crystal, space group, theory, total magnetic moment per atom [Bohr magnetons per atom]
tetragonal Ca5Sn2Sb, "I4/mcm, No. 140", r2SCAN meta-GGA, 0.00
CoNb3Te8, P-6m2, r²SCAN+rVV10, 0.07